Simulation summary

At the GGA-PBEsol level, nickel arsenide (NiAs₂) (C2/c) (keeping the PdAs₂ lattice) shows a theoretical band gap of 0.00 eV. As measured, unstrained NiAs2 (β, rammelsbergite, marcasite type, Pnnm) has a band gap of 0.05 eV (ceramic, thermal gap, approximate, from data at 400-500 K, resistivity vs temperature).

At the PET-MAD-S 1.6 (machine-learned potential) level, TaVSi4 (Cm) shows a volume of 15.1 Å³/atom.

According to HSE, calcium cobalt silicide (CaCo₂Si₂) (I4/mmm) (+1% uniaxial deformation along [110]) has a theoretical band gap of 0.00 eV.

According to r²SCAN, hafnium sulfide (Hf₂S) (P6₃/mmc) (+1.5% biaxial (0001) strain at constant perpendicular cell length) has a mean distance to the nearest neighbour of 2.648 Å, a shortest distance from S to its first shell of neighbours of 2.648 Å and a longest distance from S to its first shell of neighbours of 2.648 Å.

At the WC level, Y₃NiAl₄ intermetallic (Im3̄m) shows a density of states within about 0.4 eV of the Fermi level of 0.800 states/eV per atom.

At the rSCAN level, Pb₄SSe₂Te (R3m) (remark: doubtful: it includes the strain energy of another functional's geometry) shows a formation energy of -0.63 eV/atom.

At the r²SCAN level, Y₂SiTe (I4₁/amd) (remark: doubtful) shows a resistivity at 300 K of 45.9 μΩ cm.

According to PET-OMAD-S (machine-learned potential), calcium cadmium fluoride (CaCdF₄) (P4/mmm) has a shear modulus (Hill average) of 33.99 GPa, a Young's modulus (Hill average) of 91.44 GPa, a highest zone-centre vibration of the computed cell of 388.2 cm⁻¹, an energy of mixing from CaF2 and CdF2 in the Fm-3m structure of 1.051 meV/atom, a Poisson's ratio (Hill average) of 0.345 and a longitudinal speed of sound in a polycrystal of 5.469 km/s.